PdTl2F6 (#164) / LDA / lowest q = 0 optical phonon frequency ν_opt (minus sign if imaginary): 55.01 1/cm
V3Cr (#71) / PET-OMat-S (machine-learned potential) / lowest q = 0 optical phonon frequency ν_opt (minus sign if imaginary): 212.4 1/cm
NbNi4P2 (P42/mnm) / PBEsol / lowest q = 0 optical phonon frequency ν_opt (minus sign if imaginary): 126.8 1/cm
Ta2SnO6 (C2/m) / MACE-MPA-0 (machine-learned potential) / lowest q = 0 optical phonon frequency ν_opt (minus sign if imaginary): -75.47 1/cm
Hf3Zn2 (#123) / PBEsol / lowest q = 0 optical phonon frequency ν_opt (minus sign if imaginary): 48.74 1/cm
BaPtZnIn (#160) / PBEsol / lowest q = 0 optical phonon frequency ν_opt (minus sign if imaginary): 62.29 1/cm
SrAuCuGe2 (#119) / PBEsol / lowest q = 0 optical phonon frequency ν_opt (minus sign if imaginary): 23.75 1/cm
BaLaPd2P2 (P-3m1) / MACE-MPA-0 (machine-learned potential) / lowest q = 0 optical phonon frequency ν_opt (minus sign if imaginary): 61.18 1/cm
Cu2CoBr4 (#121) / PBEsol / lowest q = 0 optical phonon frequency ν_opt (minus sign if imaginary): 52.09 1/cm
V3PdCu (I4mm) / PBEsol / lowest q = 0 optical phonon frequency ν_opt (minus sign if imaginary): 136.1 1/cm
Zr3Se2 (#139) / PBEsol / lowest q = 0 optical phonon frequency ν_opt (minus sign if imaginary): 82.15 1/cm
Cu2HfS3 (#11) / PBEsol / lowest q = 0 optical phonon frequency ν_opt (minus sign if imaginary): 54.54 1/cm
Nb3WCN3 (P3m1) / PBEsol / lowest q = 0 optical phonon frequency ν_opt (minus sign if imaginary): 124.1 1/cm
CaMg5La4 (P4/mmm) / PBEsol / lowest q = 0 optical phonon frequency ν_opt (minus sign if imaginary): 44.75 1/cm
Ta4AlSi (#97) / PBEsol / lowest q = 0 optical phonon frequency ν_opt (minus sign if imaginary): 98.27 1/cm
ScTi2N3 (Immm) / PBEsol / lowest q = 0 optical phonon frequency ν_opt (minus sign if imaginary): 225.2 1/cm
MgYAu2Zn2 (P-3m1) / PET-MAD-S 1.6 (machine-learned potential) / lowest q = 0 optical phonon frequency ν_opt (minus sign if imaginary): 62.17 1/cm
IrNi4 (I4/m) / PET-OMat-S (machine-learned potential) / lowest q = 0 optical phonon frequency ν_opt (minus sign if imaginary): 164.0 1/cm
TiMo2 (#164) / PET-MAD-S 1.6 (machine-learned potential) / lowest q = 0 optical phonon frequency ν_opt (minus sign if imaginary): 194.9 1/cm
VCrMnGe (F-43m) / MACE-MPA-0 (machine-learned potential) / lowest q = 0 optical phonon frequency ν_opt (minus sign if imaginary): 211.0 1/cm
Cd4ZnS4Se (R3m) / PBEsol / lowest q = 0 optical phonon frequency ν_opt (minus sign if imaginary): 28.89 1/cm
Sc5NO5 (#12) / PBEsol / lowest q = 0 optical phonon frequency ν_opt (minus sign if imaginary): 188.0 1/cm
Sn2Mo2S5Se3 (#8) / PET-MAD-S 1.6+D3(BJ) (machine-learned potential) / lowest q = 0 optical phonon frequency ν_opt (minus sign if imaginary): 38.81 1/cm
La4In2O (I4/mmm) / MACE-MPA-0 (machine-learned potential) / lowest q = 0 optical phonon frequency ν_opt (minus sign if imaginary): 39.92 1/cm
Ta2WCo9 (#164) / EAM (force field) / lowest q = 0 optical phonon frequency ν_opt (minus sign if imaginary): 64.55 1/cm
WIr2In (#123) / PBEsol / lowest q = 0 optical phonon frequency ν_opt (minus sign if imaginary): 99.11 1/cm
Mg6Sn5Bi (Immm) / PBEsol / lowest q = 0 optical phonon frequency ν_opt (minus sign if imaginary): 37.45 1/cm
HfIr8 (#139) / PBEsol / lowest q = 0 optical phonon frequency ν_opt (minus sign if imaginary): 109.6 1/cm
YNbIr2Sb2 (Pmn21) / PBEsol / lowest q = 0 optical phonon frequency ν_opt (minus sign if imaginary): 73.24 1/cm
Ca3Pd2Sn3 (#12) / r2SCAN / lowest q = 0 optical phonon frequency ν_opt (minus sign if imaginary): 25.63 1/cm
Y3Cu4Zn2 (#12) / SevenNet-l3i5 (machine-learned potential) / lowest q = 0 optical phonon frequency ν_opt (minus sign if imaginary): 44.62 1/cm
Nb4Ir5Zn (P4/mmm) / MACE-MPA-0 (machine-learned potential) / lowest q = 0 optical phonon frequency ν_opt (minus sign if imaginary): 43.59 1/cm